Simulation summary

At the HSE06 level, Mg₂TiSe₄ [Fd-3m] (at 1.5 GPa) shows an atomic volume of 22.8 Å^3/atom.
According to r²SCAN+rVV10, CaGe₃S₄ [Pm] (+1.2% biaxial strain parallel to (010)) (remark: doubtful: this method may have relaxed the cell to another structure than the given one) has a calculated energy gap of 0.89 eV.
At the r2SCAN level, Cs₃KPt₂H₄ [P-4m2] (constrained to the KRb₃Pt₂H₄ lattice) shows a calculated minimum direct band gap of 2.134 eV.
According to r2SCAN, YScSi [I4/mmm] has a C33 of 190.4 GPa, a C44 of 51.17 GPa, a Poisson's ratio from the Hill-averaged bulk and shear moduli of 0.216, a vL (polycrystal) of 6.254 km/s, a polycrystalline transverse sound velocity of 3.766 km/s and a Debye temperature ΘD from the average sound velocity of 436.6 K.